Simulation summary

Compound, Case, Functional, Remark, "E_B(Ta 4f7/2) (E_F = 0, calibrated to one experimental line) [eV]"
"bare θ-TaN(0001), ending in Ta", "surface Ta atom (bonded to 3 N, and to O of the adsorbate; level with the adsorbate-free surface's top heavy atom) beside reacted EtOH (split into C2H5O (on Ta) and H (on Ta)), adsorbed at a surface density of 1.12 × 10¹⁴ per cm²", RPBE ΔSCF on r²SCAN+rVV10 geometries, "its lab check passed, but had no case like this; the surface is metastable, as it has a lower form; its calibration, in a metal, may not carry over; other products may be lower", 22.86